Formula  Space group  Theory  Remark  Mixing energy relative to W and In in the Im-3m structure [meV per atom]
cubic InW  Pm-3m  LDA (VWN)  doubtful: it includes the strain energy of another functional's geometry  864.4
cubic In3W  Fm-3m  DFT-PBE  doubtful: the cell and its end members may not have kept one structure  919.5